Calculated properties

formula & symmetry & system & functional & remark & result \\
\hline
non-crystalline SiO2 carrying 4.1 Si-CH3 terminations per nm² of surface & - & O atom (bonded to C and Al, and to Si of the surface) of intact adsorbed AlMe2(OiPr), θ = 0.69 nm⁻² & r²SCAN ΔSCF on r²SCAN+rVV10 geometries & its lab check passed, but had no case like this; one small patch, and a learned potential made the glass & EB(O 1s) (adsorbate-free surface E_vac = 0, calibrated to one experimental line) 537.95 eV; oxygen 1s core-electron binding energy shift (ΔCEBE) from the same level in the substrate 0.62 eV; initial-state component of the O 1s binding energy shift with respect to the substrate line 0.96 eV; final-state (screening) contribution to the O 1s binding energy shift from the substrate line -0.34 eV \\
free-standing ZrO2 slab (parent phase: monoclinic P21/c, orientation: (001), cation layers: 6) & - & after adsorption of 2 HF per 27 Å² on each of the two surfaces & r²SCAN+rVV10 & not checked against measurements & separation of cation layers 1 and 2 (layer 1 outermost, mean of the two faces) 2.625 Å; separation of cation layers 2 and 3 (layer 1 outermost, mean of the two faces) 2.593 Å; separation of cation layers 3 and 4 (layer 1 outermost, mean of the two faces) 2.600 Å \\
Si & - & S(Si)–Cl(i), charge 0, spin 1/2, about Cs symmetry, nucleus: Si with 4 Si at 2.35 to 2.36 Å, 5.61 Å from the atom with the most spin, mean of 2 alike & DFT-HSE06 & the isotropic part lacks core polarization & smallest-magnitude principal value of the ²⁹Si hyperfine tensor -33.8 MHz; middle principal silicon-29 HFC value by magnitude -34.1 MHz; largest-magnitude principal component of A(²⁹Si) -39.7 MHz \\
amorphous InGaZnO4 quenched at 270 K/ps & - & In atom (neighbours O at 2.10, 2.13, 2.19, 2.26 and 2.55 Å; H at 1.78 Å; nearest metal Ga at 3.01 Å; 1.78 Å from the defect) at an O vacancy holding two H (charge 0; as two H on metals; the missing O was bonded to 2 In and 1 Ga; nearest metals Ga at 1.8 Å, In at 2.3 Å, Zn at 2.8 Å, In at 2.9 Å and Zn at 3.5 Å) & r²SCAN ΔSCF & not checked against measurements; a learned potential made the glass; includes a lasting rearrangement of the glass & In 3d core-level binding energy shift relative to the In average in the defect-free film 0.04 eV \\
uncovered (0001) face of ruthenium & - & Se atom (bonded to 2 H, and to Ru of the surface) of intact adsorbed H2Se, θ = 0.99 nm⁻² & RPBE ΔSCF on r²SCAN+rVV10 geometries & its lab check passed, but had no case like this; its calibration, in a metal, may not carry over; at best metastable, as a reacted form is lower & Se 3d5/2 binding energy (referenced to the Fermi level, calibrated to one measured line) 55.88 eV \\
4H-SiC & - & B(i) center, spin-polarized, total moment 0 μB at charge state +1 and 1 μB at charge state 0, not the lowest-energy structure but a metastable one at charge state +1 & HISS & one charge is never the lowest (negative U); this method missed its lab check & (0/+) level relative to the valence band maximum 2.27 eV; (0/+) level's depth below the conduction band minimum 1.41 eV \\
gas-phase DI channel e⁻ + InCl(OH) → 2e⁻ + In(OH)⁺ + Cl & - & - & PBE0-D3(BJ)//ωB97X-D3(BJ) & not checked against measurements & thermodynamic energy threshold E_thr at 0 K 11.04 eV \\
H interstitial in amorphous In-Zn-O (In:Zn = 5:1) & - & Δμ = 0 relative to ½H2, EF = CBM, sample 5 with 174 atoms & DFT-r2SCAN & a learned potential made the glass; not checked against measurements & E_f at the most stable site (q = +1) -1.77 eV; most-stable-site formation energy (charge -1, only hydridic H counted at -1) 1.01 eV \\
Hf2 Ni1 & I4/mcm, No. 140 & geometry optimized at the r²SCAN level & LAK + Boltzmann transport with a constant mean free path & not checked against measurements & orbital MR (B ⊥ I, Bλ = 100 T nm, three-axis average) 4.6 %; orbital MR (B ⊥ I, Bλ = 1000 T nm, three-axis average) 120 %; longitudinal orbital magnetoresistance Δρ/ρ at Bℓ = 100 T nm, averaged over three axes 2.5 %; longitudinal orbital magnetoresistance Δρ/ρ at Bℓ = 1000 T nm, averaged over three axes 40 % \\
In single atom + V_S(top) in free-standing 1T-PtS2 monolayer & - & - & rev-vdW-DF2 on r²SCAN+rVV10 geometries & the same calculation in r2SCAN+rVV10 missed its lab check & E_ads at the most favorable site, referenced to the isolated atom, positive for binding 2.64 eV; saddle-point energy for permeation relative to the free atom -0.32 eV; energy of the lowest-energy site referenced to the adatom on the pristine sheet -1.06 eV; energy at the through-sheet saddle point with respect to an adatom on the defect-free sheet 1.27 eV \\
antipolar o-Hf0.5Zr0.5O2 (010) film (Pbca, freestanding, 6 cation layers thick) & - & indexed with a = 10.0 Å, b = 5.2 Å, c = 5.1 Å, alternating Hf/Zr layers, coverage of 2 H2O per 51 Å² surface cell on each side & r²SCAN+rVV10 & not checked against measurements; sensitive to the arrangement of H & mean d(M–O_2c) on the higher-E_vac face 1.98 Å; average Bader charge of O bonded to 2 cations at the surface with the higher vacuum level -1.27 e; mean d(M–O_3c) on the higher-E_vac face 2.11 Å; average Bader charge of O bonded to 3 cations at the surface with the higher vacuum level -1.33 e; mean d(cation–OH) for OH bonded to 2 cations on the face with higher E_vac 2.18 Å; avg. Bader charge of 2-fold cation-coordinated OH on the slab face with higher E_vac -0.67 e \\
gas-phase reaction Y(OEt)3 → Y(OH)(OEt)2 + C2H4 & - & - & PBE0-D3(BJ) & not checked against measurements & enthalpy of activation at 298 K (one step) 273.6 kJ mol⁻¹; ΔS‡ (298 K, 1 bar), one step 2 J/(mol K) \\
the gas-phase dissociative ionization e⁻ + RhCp(CO)(NCMe) → Rh(CO)(NCMe)⁺ + Cp + 2 e⁻ & - & NCMe: acetonitrile & ωB97M-V//ωB97X-D3(BJ) & not checked against measurements; a ground state's spin is unsure & thermodynamic energy threshold E_thr at 0 K 9.43 eV \\
(11-20)-oriented 180° domain wall in Al0.875La0.125N with the wurtzite structure & - & inversion domain boundary of armchair type, one random atomic arrangement on 240 sites, no configurational averaging & r²SCAN+rVV10 & - & average bond length of Al in the domain interior 1.918 Å; average bond length of La in the domain interior 2.353 Å; d_mean(Al) at the domain wall 1.913 Å; d_mean(La) at the domain wall 2.357 Å \\
bare Mo(110) & - & reaction SiH2(NEt2)2 → C8H21N2Si* + H* (by C-H scission; SiH2(NEt2)2 = bis(diethylamino)silane) at a full inhibitor layer of butanethiol (bound by BuSH → C4H9S* + ½ H2; 5.9 per nm²), less one molecule per cell,, 1.54 nm² cell, gas at 10 Pa & transition-state theory on rev-vdW-DF2//r²SCAN+rVV10 & not checked against measurements; an unconfirmed saddle; assumes that the H is carried off; with estimated vibrations & lg(r_net / s⁻¹) per site, competing pathways excluded, T = 150 °C -17.1; lg(r_net / s⁻¹) per site, competing pathways excluded, T = 250 °C -14.5; lg(r_net / s⁻¹) per site, competing pathways excluded, T = 350 °C -12.7 \\
(100) 180° domain wall in orthorhombic Pca21 HfO2 & - & with the tetragonal pattern kept and the polar layers in register, under +2% biaxial strain normal to the polar axis & r²SCAN+rVV10 & not checked against measurements & domain wall energy density 219.3 mJ/m²; coherent domain-wall motion barrier per step, with O kept in its cation tetrahedron 127.6 mJ/m²; cross-wall polarization change (O staying in its cation tetrahedron) 93.4 μC/cm²; excess thickness due to the domain wall 6 pm \\